Computed values

Calculations on CsFe4Te4 (Pmmm, No. 47) with r²SCAN yield a shear modulus of 10 GPa and a Young's modulus of 26 GPa. Calculations on AgBiTeSe (R3m, No. 160) with PBEsol yield an energy of formation of -0.19 eV/atom. With r²SCAN, we obtain for ScTi2N3 (P-3m1) a width of the hyperbolic range of photon energy of 0.20 eV, a chroma C* of 50, a lightness L* of 71, a redness a* of 20, a yellowness b* of 46 and a least plasma energy over polarisations of 3.81 eV. Calculations on NaAlCr4O8 (F-43m, No. 216) with r2SCAN+U yield a volume of 10.4 Å³/atom. Calculations on SrAl2O4 (C2) with a photodiode's simulation (drift-diffusion, with HSE06's gap and AMSET on r2SCAN's bands) yield a bandwidth-efficiency product of 0.00 GHz and a quantum efficiency at 213 nm of 0.00 %. Calculations on cadmium silicon diarsenide (P-4m2, No. 115) with r2SCAN+rVV10 yield a net moment of 0.00 μB/atom. With r2SCAN+rVV10, we obtain for In2SnTe (I-42d, No. 122) a volume of 35.9 Å³/atom. With r2SCAN+rVV10, we obtain for Nb4As3Se (P-6m2, No. 187) a density of 8.00 g/cm³, an energy above competing phases of 33 meV/atom, a cohesive energy of 5.67 eV/atom and a states at Fermi level of 0.39 per eV per atom. Calculations on Ti3W4Si4N13 (P-3m1, No. 164) with r²SCAN yield a volume of 10.3 Å³/atom. Calculations on AlTi4Si2N8 (P6_3mc, No. 186) with r²SCAN yield a contrast of the reflectance between polarisations at 555 nm of 1 points. Calculations on Na2BiInSe4(001) (P2/c, No. 13) with r²SCAN yield a surface energy of 0.32 J/m2. With r²SCAN, we obtain for Ru2HfSi (Fm-3m) (temperature: 300) a lattice thermal conductivity along c at 300 K by the Boltzmann equation in r2SCAN of 16.04 W/(m K). Calculations on Al3BC (P6_3cm, No. 185) with r²SCAN yield a net moment of 0.00 μB/atom. With r²SCAN, we obtain for Cu2CdSnSe3S (Cm, No. 8) a density of 5.51 g/cm³, an energy above competing phases of 13 meV/atom and a cohesive energy of 3.30 eV/atom. With r²SCAN, we obtain for CsYNi4Hf4Te10 (Cm, No. 8) a volume of 36.6 Å³/atom. Calculations on Mg2P2Se6(0001) (P-31c, No. 163) with r2SCAN+rVV10 yield a surface energy of 0.13 J/m2. With r²SCAN, we obtain for LiPtIn2 (Fm-3m) an energy of formation of -0.59 eV/atom. With PBEsol, we obtain for the (11-23) surface of TiTaRe2 (R-3m) a surface energy of 3.62 J/m2. With PBEsol, we obtain for BaAg4Cd(20-23) (P6/mmm, No. 191) a surface energy of 0.68 J/m2. Calculations on SrAlSn (P6_3mc, No. 186) with LDA yield a shear modulus of 31 GPa and a Young's modulus of 75 GPa. With HSE06, we obtain for Ba3Sn2O6 (R3c, No. 161) a theoretical band gap of 3.29 eV. With r²SCAN, we obtain for ErHgSn (P63mc) a volume of 24.4 Å³/atom. Calculations on V4O5 (I4/m, No. 87) (double counting: following, bands: pbesol, kelvin: 600) with PBEsol+DMFT at 600 K, paramagnetic, with an assumed rate for phonons yield a paramagnet's resistivity at 600 K by DMFT of 314 μΩ cm and a paramagnet's Seebeck coefficient at 600 K by DMFT of 43 μV/K. Calculations on Al5Pb2Te2 (P4/m, No. 83) with r2SCAN+rVV10 yield a density of 6.04 g/cm³, an energy above competing phases of 176 meV/atom, a cohesive energy of 3.36 eV/atom and a states at Fermi level of 0.30 per eV per atom.